Computed values

| compound | space group | case | functional | result |
|---|---|---|---|---|
| GaBNAs | P3m1 | fixed GaBNP cell | MACE-MPA-0 (machine-learned potential) | lowest Γ-point phonon frequency excluding acoustic modes (imaginary reported as negative) 106.0 cm-1 |
| InSbSeTe2 | Cm | - | PET-MAD-S 1.6+D3(BJ) (machine-learned potential) | lowest Γ-point phonon frequency excluding acoustic modes (imaginary reported as negative) 31.41 cm-1 |
| HgZn5Te6 | Pm | - | PET-OMat-S (machine-learned potential) | lowest Γ-point phonon frequency excluding acoustic modes (imaginary reported as negative) 21.72 cm-1 |
| Cs2LiGaH4F2 | C2/m | ε_[001] = +1%, uniaxial | PBEsol | lowest Γ-point phonon frequency excluding acoustic modes (imaginary reported as negative) 48.88 cm-1; mean clamped-ion dielectric constant 3.188; n_∞ (orientational average) 1.786 |
| RuAl | P-6m2 | fixed RuIr cell | SevenNet-l3i5 (machine-learned potential) | lowest Γ-point phonon frequency excluding acoustic modes (imaginary reported as negative) 161.2 cm-1 |
| tetragonal WSi2 | I4/mmm | - | PET-OMAD-S (machine-learned potential) | lowest Γ-point phonon frequency excluding acoustic modes (imaginary reported as negative) 257.7 cm-1 |
| ordered ZnSe0.5Te0.5 | P3m1 | 8 GPa | LDA | lowest Γ-point phonon frequency excluding acoustic modes (imaginary reported as negative) 30.63 cm-1 |
| GaAlSeS | P3m1 | +2.4% biaxial strain in the (0001) plane, other dimensions held | PBE+D3(BJ) | lowest Γ-point phonon frequency excluding acoustic modes (imaginary reported as negative) 21.65 cm-1 |